First-principles data

Crystal; Space group; Method; Remark; Energy of mixing from InAlP2 and InGaP2 in the R-3m structure [meV/atom]
Al1 Ga2 In3 P6; C2/m; DFT-PBEsol; doubtful: the cell and its end members may not have kept one structure; 1.872
In3Al2GaP6; C2/m; hybrid DFT (HSE06); doubtful: the reference from which the result counts may be unsound; 1.499